Compound	System	Method	Remark	Solute segregation energy with respect to the most stable solute site in bulk Ru (negative for attraction) [eV]
F interstitial solute at the 70° (10 -6 -4 1)/(8 -6 -2 -9) asymmetric GB in hcp-Ru	site ranked 11 of 79 from the most stable by a learned potential, 0.99 solute atoms per nm²	r²SCAN	not checked against measurements	-2.21